* tetragonal AlInSb2 (space group P-4m2, #115): LDA lowest optical phonon at the zone centre (negative if imaginary) 48.05 cm⁻¹
* hcp La (space group P63/mmc), -1.6% biaxial strain in the (0001) plane: LDA density of states within about 0.2 eV of the Fermi level 1.740 states/eV per atom, mean Fermi velocity 3.932 10⁵ m/s, mean in-plane stress, positive in tension -0.934 GPa
* cubic CdSe (cadmium selenide) (space group F-43m, #216), keeping the CdS lattice: PBEsol (remark: without LO-TO splitting) top optical phonon 210 cm-1; vs experiment: unstrained CdSe (zincblende, F-43m): zone-centre TO phonon = 169 cm⁻¹ (300 K)
* hexagonal Pt3Zn3Sn2 (space group P-6m2, #187), (0001) in-plane biaxial strain of -1.5%: PET-OMat-S (machine-learned potential) volume 17.0 Å³/atom
* trigonal HgSiBi2 (space group P3m1, #156): PBEsol lattice constant a 4.553 Å, lattice constant c 7.543 Å, density 7.930 g/cm³, mean distance to the nearest neighbour 2.735 Å
* tetragonal Ba3PbHf2O9 (space group P4/mmm, #123): r²SCAN energy of formation -3.07 eV/atom
* monoclinic GeSi9 (space group Cm, #8): optB88-vdW (remark: doubtful: it includes the strain energy of another functional's geometry) energy of formation 0.01 eV/atom
* tetragonal Ga2AlP3 (space group I-4m2, #119): PBE density 3.439 g/cm³, mean distance to the nearest neighbour 2.382 Å, lattice constant a 3.896 Å, lattice constant c 16.50 Å, mean distance from the P site to its 4 nearest neighbours 2.384 Å